Simulation summary

[RPBE at r²SCAN's lattice] beta-Si3N4 (P63/m), B on Si's site next to P on Si's site, charge +1, C1 symmetry (remark: the defect has a further local mode, which wasn't calculated): mean distance from P to 4 N neighbours (for the defect's P, 84-site cell, one k-point) = 1.670 Å, mean distance from B to 2 N neighbours (for the defect's B, 84-site cell, one k-point) = 1.574 Å